Q: What does GGA-PBEsol give for a 6-atom niobium cluster supported on bare β-Mo2N(001) (lowest-energy flat-lying configuration)?
A: The shortest Nb-Nb distance in the cluster is 2.49 Å, the shortest bond length to surface N is 2.01 Å, the cluster charge by Bader (QTAIM) partitioning is 1.69 e, the net Hirshfeld spin moment of the cluster is 0.0 Bohr magnetons and the cluster–support adhesion energy, E_adh (gas-phase cluster fixed in the adsorbed geometry as reference, positive for binding) is 20.87 eV.